Calculated properties

Task: estimate the LC-ωPBE + transition-state theory with a kT/h prefactor result for a Si dangling bond (backed by three Si, a centre of the Pb family) near the interface of nitrided SiO2 layer on Si(001) (1.0 Å into the Si from interface 1, total charge 0, reaction: Si• + H2 → Si-H + H) (remark: one path at one site in one model; the released atom ends up bonded, not free; the same calculation in HSE06 missed its lab check).
Answer: lg(k_f/s⁻¹), ZPE-corrected, at 125 °C 7.7, lg(k_f/s⁻¹), ZPE-corrected, at 400 °C 10.0, log10(k_rev/s⁻¹) with zero-point energy correction at 125 °C 8.9 and log10(k_rev/s⁻¹) with zero-point energy correction at 400 °C 10.8

Task: estimate the r2SCAN + transition-state theory with a kT/h prefactor result for normal O site near the interface of an amorphous SiO2 film on amorphous InGaZnO4 (model 2) (5.7 Å into the amorphous SiO2 from interface 1, total charge +1, reaction: O-H → H on another O, sought towards the channel's middle) (remark: one path at one site in one model; may include a change elsewhere in the stack; not checked against measurements).
Answer: lg(k_f/s⁻¹), ZPE-corrected, at 125 °C 1.4, lg(k_f/s⁻¹), ZPE-corrected, at 400 °C 6.3, log10(k_rev/s⁻¹) with zero-point energy correction at 125 °C -0.4 and log10(k_rev/s⁻¹) with zero-point energy correction at 400 °C 5.3

Task: estimate the HSE06 + transition-state theory with a kT/h prefactor result for an unsaturated Si bond with three Si back-bonds near the SiO2/Si0.75Ge0.25(001) interface, Si0.75Ge0.25 being strained to Si (0.8 Å into the Si0.75Ge0.25 from interface 2, total charge 0, reaction: Si-H → bare Si + H on a nearby anion) (remark: one path at one site in one model; this method missed its lab check).
Answer: lg(k_f/s⁻¹), ZPE-corrected, at 125 °C -22.2 and lg(k_f/s⁻¹), ZPE-corrected, at 400 °C -7.6

Task: estimate the r2SCAN + transition-state theory with a kT/h prefactor result for an unsaturated bond on a C atom bonded to three Si atoms, close to the interface of SiO2 on the polar faces of 4H-SiC, model 2 (0.8 Å into the 4H-SiC from interface 2, the C face, (000-1), of 4H-SiC against SiO2, total charge 0, reaction: C• + H2 → C-H + H) (remark: one path at one site in one model; the same calculation in HSE06 missed its lab check).
Answer: lg(k_f/s⁻¹), ZPE-corrected, at 125 °C 8.7, lg(k_f/s⁻¹), ZPE-corrected, at 400 °C 10.7, log10(k_rev/s⁻¹) with zero-point energy correction at 125 °C 9.5 and log10(k_rev/s⁻¹) with zero-point energy correction at 400 °C 11.1

Q: What does r2SCAN+rVV10 + transition-state theory with a kT/h prefactor give for Si dangling bond with two Si and one O back bonds near the Si(001)/HfSiO4 interface (0.6 Å into the Si from interface 2, the lower (001) face of Si against HfSiO4, total charge 0, reaction: Si• + H2 → Si-H + H) (remark: one path at one site in one model; the released atom ends up bonded, not free; the same calculation in HSE06 missed its lab check)?
A: The lg(k_f/s⁻¹), ZPE-corrected, at 125 °C is 5.0, the lg(k_f/s⁻¹), ZPE-corrected, at 400 °C is 8.5, the log10(k_rev/s⁻¹) with zero-point energy correction at 125 °C is 1.2 and the log10(k_rev/s⁻¹) with zero-point energy correction at 400 °C is 6.2.